Computed values

tetragonal Pd5MgSe (space group P4/mmm) by r2SCAN meta-GGA → plasma energy 3.33 eV, root-mean-square Fermi velocity 4.33 ×10⁵ m/s, product of resistivity and mean free path 22.4 ×10⁻¹⁶ Ω m², smallest intraband plasma frequency 2.98 eV, ħω_p (max) 3.94 eV, best-axis ρλ 20.0 ×10⁻¹⁶ Ω m²
tetragonal Ga6YLa (space group P4/mmm) by r2SCAN meta-GGA → plasma energy 6.21 eV, root-mean-square Fermi velocity 8.02 ×10⁵ m/s, product of resistivity and mean free path 11.1 ×10⁻¹⁶ Ω m², smallest intraband plasma frequency 6.17 eV, ħω_p (max) 6.28 eV, best-axis ρλ 10.9 ×10⁻¹⁶ Ω m²
cubic ordered W0.5Mo0.5Cr (space group Fm-3m) by r2SCAN meta-GGA → plasma energy 5.78 eV, root-mean-square Fermi velocity 6.20 ×10⁵ m/s, product of resistivity and mean free path 9.66 ×10⁻¹⁶ Ω m², charge-current spin polarization P_j -23 %
orthorhombic PdLa2As (space group Cmcm) by r2SCAN+rVV10 → plasma energy 3.01 eV, root-mean-square Fermi velocity 3.72 ×10⁵ m/s, product of resistivity and mean free path 22.6 ×10⁻¹⁶ Ω m², smallest intraband plasma frequency 1.21 eV, ħω_p (max) 3.79 eV, best-axis ρλ 15.7 ×10⁻¹⁶ Ω m²